Simulation summary

hexagonal Tl3Br2I (P-6m2, No. 187), ε_[0001] = +0.5%, uniaxial
functional: DFT-PBEsol
a-axis lattice constant: 4.522 Å
c: 12.43 Å
crystal density: 6.791 g/cm³
average nearest-neighbour interatomic distance: 3.305 Å
min. Tl–1NN distance: 3.277 Å
maximum first-shell Tl–neighbour separation r_max: 3.426 Å

tetragonal tricadmium silicate (Cd3SiO5) (P4/nmm, No. 129)
functional: DFT-PBEsol
a-axis lattice constant: 6.817 Å
c: 5.020 Å
crystal density: 6.340 g/cm³
average nearest-neighbour interatomic distance: 1.902 Å
min. Cd–1NN distance: 2.140 Å
maximum first-shell Cd–neighbour separation r_max: 2.467 Å
measured: a = 6.835, c = 4.954 Å

tetragonal NiWNb2Mo4 (P4/mmm, No. 123), (001) in-plane biaxial strain of +0.5%
functional: DFT-PBE
a-axis lattice constant: 4.507 Å
c: 6.275 Å
crystal density: 10.58 g/cm³
average nearest-neighbour interatomic distance: 2.743 Å
min. W–1NN distance: 2.739 Å
maximum first-shell W–neighbour separation r_max: 2.739 Å

orthorhombic Ho8Gd4Co5Bi (Immm, No. 71)
functional: PBE+U
a-axis lattice constant: 9.448 Å
lattice parameter b: 9.453 Å
c: 9.944 Å

monoclinic ordered Mg0.25Zn0.75O (Pm, No. 6), (010) in-plane biaxial strain of +1.5%
functional: DFT-r2SCAN
a-axis lattice constant: 5.656 Å
lattice parameter b: 3.188 Å
c: 10.86 Å
crystal density: 4.902 g/cm³
average nearest-neighbour interatomic distance: 1.980 Å
min. Mg–1NN distance: 1.965 Å

orthorhombic Mg2Fe2SnSb (Pnma, No. 62)
functional: DFT-PBE
a-axis lattice constant: 6.722 Å
lattice parameter b: 4.456 Å
c: 15.23 Å

GaAlAsSb (Pmm2)
functional: DFT-PBE
a-axis lattice constant: 4.229 Å
lattice parameter b: 4.237 Å
c: 5.987 Å
crystal density: 4.541 g/cm³
average nearest-neighbour interatomic distance: 2.559 Å

GdRuSn4 (I4/mcm)
functional: PBE+U
a-axis lattice constant: 6.737 Å
c: 13.03 Å

orthorhombic Ni2InSb (Pmma, No. 51)
functional: DFT-PBE
a-axis lattice constant: 5.114 Å
lattice parameter b: 4.002 Å
c: 6.888 Å
crystal density: 8.339 g/cm³
average nearest-neighbour interatomic distance: 2.587 Å

orthorhombic Mg3Er2Co2 (Pnma, No. 62)
functional: DFT-PBE
a-axis lattice constant: 18.42 Å
lattice parameter b: 3.844 Å
c: 7.911 Å

tetragonal HfVO4 (P-4m2, No. 115)
functional: DFT-r2SCAN
a-axis lattice constant: 3.449 Å
c: 5.119 Å
crystal density: 8.003 g/cm³
average nearest-neighbour interatomic distance: 1.969 Å

rhombohedral NaSmS2 (R-3m, No. 166)
functional: DFT (LDA)
a-axis lattice constant: 3.996 Å
c: 19.13 Å
crystal density: 4.473 g/cm³
average nearest-neighbour interatomic distance: 2.774 Å
measured: a = 4.056, c = 19.87 Å (α-NaFeO2 type, X-ray diffraction)

trigonal ordered Ga0.5Al0.5N (P3m1, No. 156), (0001) in-plane biaxial strain of +2%
functional: DFT-PBE
a-axis lattice constant: 3.237 Å
c: 20.33 Å
crystal density: 4.490 g/cm³
average nearest-neighbour interatomic distance: 1.940 Å
min. Al–1NN distance: 1.910 Å
maximum first-shell Al–neighbour separation r_max: 1.950 Å

tetragonal HfRuMoN3 (I4mm, No. 107)
functional: DFT-PBEsol
a-axis lattice constant: 3.123 Å
c: 13.09 Å
crystal density: 10.87 g/cm³
average nearest-neighbour interatomic distance: 2.030 Å

orthorhombic TaWTi2Si4 (Pmm2, No. 25), (100) in-plane biaxial strain of -1%
functional: DFT-PBEsol
a-axis lattice constant: 3.041 Å
lattice parameter b: 7.979 Å
c: 4.850 Å
crystal density: 8.081 g/cm³
average nearest-neighbour interatomic distance: 2.599 Å
min. Ti–1NN distance: 2.591 Å

monoclinic TaNb2N3 (C2/m, No. 12), under 15 GPa
functional: DFT-r2SCAN
a-axis lattice constant: 13.47 Å
lattice parameter b: 3.049 Å
c: 6.146 Å
crystal density: 10.95 g/cm³
average nearest-neighbour interatomic distance: 2.131 Å
min. Ta–1NN distance: 2.066 Å